Formula; Symmetry; System; Functional; Remark; Result
elementary step cyclo[CH(SiCl)CHCHCHCH]_ads → Cp_ads + SiCl_ads at the nickel/silicon-terminated NiSi(111) surface; -; -; optB88-vdW//rev-vdW-DF2; "the same calculation in rev-vdW-DF2 missed its lab check; the saddle has no imaginary mode on a rigid slab"; Ea from the adsorbed reactant 0.56 eV
gas-phase DEA pathway of Ni(C₂H₄)(CO)₃ with Ni(CO)₃⁻ as the ionic fragment and C₂H₄ as the neutral fragment; -; -; r²SCAN-D4//ωB97X-D3(BJ); not checked against measurements; thermochemical threshold Eth(0 K) -0.59 eV
Al substituting for Sc at the asymmetric 35.4° grain boundary (1 -4 1)/(-11 -4 5) (Σ27) in L12 Al3Sc; -; lowest arrangement found, 1.88 antisite atoms per nm²; r2SCAN; not checked against measurements; mean segregation energy per antisite atom (segregated state minus substitutional state in bulk Al₃Sc) -1.44 eV
MoTaN; P4/nmm; -; PBEsol; "not checked against measurements; the lattice has imaginary phonons at 295 K in one or more functionals"; "ballistic-limit conductance per cross-sectional area, current crossing the (001) plane 0.241 ×10¹⁵ S/m²; ballistic-limit conductance per cross-sectional area, current crossing the (100) plane 0.768 ×10¹⁵ S/m²; ballistic-limit conductance per cross-sectional area, current crossing the (110) plane 0.674 ×10¹⁵ S/m²; ballistic-limit conductance per cross-sectional area, current crossing the (101) plane 0.717 ×10¹⁵ S/m²; ballistic-limit conductance per cross-sectional area, current crossing the (111) plane 0.656 ×10¹⁵ S/m²; mean ballistic G/A, averaged over all planes 0.594 ×10¹⁵ S/m²"
gas-phase reaction Si(CH3)3(N(CH3)2) + Si(NH2)4 → Si(CH3)3(NH2) + Si(NH2)3(N(CH3)2); -; "second reactant: a molecular model of an amino group; surface modeled: silicon nitride"; PBE0-D3(BJ)//ωB97X-D3(BJ); not checked against measurements; H(TS) − ΣH(isolated starting reactants) at 298 K for step 1 of 2 on the singlet path 108.9 kJ mol⁻¹
gaseous Ti(NEt2)⁻; -; anion of: (diethylamido)titanium; ωB97M-V//ωB97X-D3(BJ); -; ground state multiplicity M 3
cleavage of the Si-N bond in Si(OH)₃-N(SiH₃)₂ (Si3N4 cluster model) by aqueous HF in the presence of HCl; -; with 3 extra water molecules treated explicitly, 1 mol L⁻¹ preassembled etchant, via an associative pathway; PBE0-D3(BJ)/SMD//B3LYP-D4; "this method missed its lab check; the change with temperature is unreliable; ωB97M-V's Si-N barriers are far below those from measured etch rates"; log10 of the per-bond transition state theory rate in s⁻¹ at 80 °C with 1 M preformed etchant complex 2.8
gaseous Rh(O2CH)⁻; -; quartet, anion of: (formato)rhodium; ωB97X-D3(BJ); a ground state's spin is unsure; "Hirshfeld charge on Rh -0.33 e; Hirshfeld charge on the formato ligand -0.67 e; Hirshfeld ρs(Rh) 2.89; Hirshfeld spin population on the formato ligand 0.11"
amorphous Ta₂O₅ with 4.7 OH/nm²; -; bis(cyclopentadienyl)dimethylhafnium adsorbed, 1.27 nm² supercell; transition-state theory on rev-vdW-DF2//r²SCAN+rVV10; "not checked against measurements; one patch of a glass that a learned potential made; the slab has a lower form"; "Arrhenius E_des for intact molecular desorption at 250 °C 1.02 eV; log10[k_des,mol (s⁻¹)] at 150 °C 6.5; log10[k_des,mol (s⁻¹)] at 250 °C 8.9; log10[k_des,mol (s⁻¹)] at 350 °C 10.4; log10[k_des,mol (s⁻¹)] at 450 °C 11.5"
pristine TiN(100); -; "H2 adsorbed on a full inhibitor layer of 3-hexyne (bound by hexyne → C6H9* + ½ H2; 2.8 per nm²), surface cell area 1.78 nm², p = 10 Pa"; transition-state theory on rev-vdW-DF2//r²SCAN+rVV10; r2SCAN+rVV10 missed its lab check on layers' densities and losses; log10 of the equilibrium site occupancy (fraction of sites) by the intact molecule at 250 °C, neglecting reactions -9.0
gaseous TaI3; -; name: tantalum triiodide; r²SCAN-D4//ωB97X-D3(BJ); "not checked against measurements; probably a little low, as the bonds to iodine come out too short"; vertical detachment energy (VDE) of the anion 1.99 eV
bare W(110); -; "reaction C3H9Si* + H2O → C3H10Si + OH* at a full inhibitor layer of chlorotrimethylsilane (bound by SiMe3Cl → SiC3H9* + Cl*; 2.0 per nm²), 1.48 nm² cell"; rev-vdW-DF2//r²SCAN+rVV10; "r2SCAN+rVV10 missed its lab check on layers' densities and losses; the products lie above the transition state"; ETS − E(separated reactants) -0.13 eV
a-HfO₂/1L-MoS₂ heterostructure; -; "O atom (bonded to 4 Hf at 2.12 to 2.43 Å; 3.1 Å into the amorphous HfO2 from the interface) in a stack"; PBEsol ΔSCF on HSE06+D3(BJ) geometries; "atoms' shifts narrowly missed their lab check; one small model of the interface"; "O 1s binding energy shift relative to the average inside the amorphous HfO₂ 0.02 eV; initial-state (IS) term of the O 1s core-level shift (CLS) with the mean line inside the amorphous HfO₂ taken as zero 0.03 eV; O 1s final-state shift vs. the mean BE inside the a-HfO₂ layer -0.01 eV"
MFM capacitor at 0 V (ferroelectric: tetragonal P4mm BaTiO₃ (001), both electrodes: Pd (001)); -; 16 cation planes thick, ending in TiO2 below and BaO above, fcc Pd strained to fit the film, abrupt single-domain model, polarized toward the top interface; RPBE on r²SCAN+rVV10 geometries; not checked against measurements; out-of-plane E-field in the film (negative if depolarizing) 0.5 MV/cm
α-cristobalite SiO2(101) with 4.9 single silanols per nm²; -; "reaction O-AlEt2* + NH2 → O-AlEt(CH2CH2)* + NH3 (hydrogen abstraction by a radical; following O-H* + AlEt3 → O-AlEt2* + C2H6; the grafted Al is bonded to one O and one OH of the surface), 1.63 nm² cell"; r²SCAN+rVV10; not checked against measurements; "reaction energy after byproduct desorption, relative to the separated reactants -0.56 eV; energy of reaction with all products still adsorbed, relative to the isolated reactants -1.31 eV; desorption energy of the gaseous byproduct 0.75 eV"
molybdenum (Mo); Im3̄m; substitutional B; r2SCAN; -; "Ω_rel (supercell size: 216 sites) -6.6 Å3; d_min(defect–Mo) 2.46 Å; Δr(B), displacement of the defect atom from the site centre 0.48 Å; Bader charge on the B point-defect atom -0.77 e"